formula & space group & case & functional & electron affinity χ [eV] \\
\hline
CdS2Zn & - & (11-20)-cut slab, thickness: approx. 8 Å, indexing: ordered cell, substitution: O for outermost S & PBE & 4.04 \\
MgTe2Zn (11-20) surface & P3m1 & thickness t = 4.4 Å & PBE+D3 & 2.70 \\